Formula & Symmetry & Method & Formation energy from the elements [eV atom⁻¹] \\
\hline
MnB2O4 & C2 & r2SCAN+U & -2.49 \\